When Ga₄Al₂PSb₅ (R3, No. 146) (-4.5% biaxial strain in the (10-10) plane) is calculated with r²SCANh (remark: doubtful: the step to a band edge, which was taken from another method's bands, may not hold here), the calculated band gap is 0.47 eV.